crystal & system & method & effective coordination number of Ge & mean bond length around Ge [Å] & effective coordination number of Zr & mean bond length around Zr [Å] & effective coordination number of O & mean bond length around O [Å] \\
\hline
polar orthorhombic (Pca21) ZrO2 with Ge on 6.25% of the cation sites & (001) film at -1% biaxial strain, one quasi-random Zr30Ge2O64 cell & r2SCAN+rVV10 & 5.7 & 1.920 & 6.6 & 2.131 & 3.2 & 2.112 \\